First-principles data

Compound  Case  Theory  Remark  Result
amorphous InGaZnO4 (cooled at 270 K/ps)  Ga atom (bonded to 4 O; 2.48 Å from the defect) at an O vacancy (charge +2; the missing O was bonded to 1 In, 1 Ga and 1 Zn; nearest metals Zn at 2.0 Å, In at 2.3 Å, Ga at 2.5 Å, Zn at 3.1 Å and In at 3.3 Å)  HSE06 on r²SCAN geometries  such values missed their lab check; a learned potential made the glass  ⁷¹Ga QCC (C_Q) -22.8 MHz
the reaction Ti(NH3)I4* → TiI4* + NH3* on N/Ti-terminated TiN(100)  -  RPBE//rev-vdW-DF2  this method puts whole depositions too far uphill; an adsorbed state has a lower form, perhaps behind a barrier  energy change of the surface reaction, each species adsorbed on its own 1.10 eV
SiHMe3 adsorbed on a free sheet of graphene  undissociated, 0.77 molecules/nm²  r²SCAN+rVV10  -  net charge of the adsorbed species by Bader partitioning -0.01 e; change in work function on adsorption (ΔΦ) 0.20 eV
gaseous VCl3(OH)  -  PBE0-D3(BJ)  -  dipole moment 1.94 D; E_HOMO -7.87 eV; calculated HOMO/LUMO gap, ΔE_H-L 3.60 eV; zero point energy 45.5 kJ/mol; S°(298 K) 378 J/(mol K); harmonic wavenumber of the most intense infrared absorption 491 1/cm
the reaction WOF4* + Al* → WOF3* + AlF* on W(110)  -  RPBE//rev-vdW-DF2  this method puts whole depositions too far uphill  energy change of the surface reaction, each species adsorbed on its own -1.84 eV
gaseous AlH2(nBu)  name: butyldihydridoaluminium  B2GP-PLYP-D3(BJ)//ωB97X-D3(BJ)  not checked against measurements  adiabatic electron affinity 0.17 eV; vertical detachment energy of the anion 0.85 eV
amorphous SiO2 with 4.1 OH per nm²  etch step (*O)Si(OH)3 + H3PO4(g) → *OH + Si(OH)3(OPO(OH)2)(g) (H3PO4 breaking the last Si-O back bond; once the site has reacted with 2 H2O), at the Si that starts bonded to O at 1.61, O at 1.61, O at 1.63 and O at 1.65 Å, whose 1.63 Å bond breaks, 1.45 nm² cell  transition-state theory on HSE06-D3(BJ)//r²SCAN+rVV10  r2SCAN+rVV10 missed its lab check on barriers; a higher saddle may lie on the way; one patch of a glass that a learned potential made; one site of one small amorphous model; the products lie above the transition state; the surface is metastable, as it has a lower form  log₁₀ of the barrier-crossing rate (s⁻¹ per free site) from the gas phase at 600 °C and 1 Torr -4.9; log10 of the rate constant in s⁻¹ for reaction from the adsorbed state at 25 °C -21.7; log10 of the rate constant in s⁻¹ for reaction from the adsorbed state at 250 °C -7.8; log10 of the rate constant in s⁻¹ for reaction from the adsorbed state at 600 °C -0.4
interstitial H in amorphous In2O3  -  HSE06 (relaxed in HSE06)  a learned potential made the glass; not checked against measurements; some of its traps are shallow in r2SCAN, and may ionise in a larger cell  standard deviation among sites of the energy of the hydroxyl form with two neighbouring trapped electrons minus that of the hydride form in the -1 charge state 0.48 eV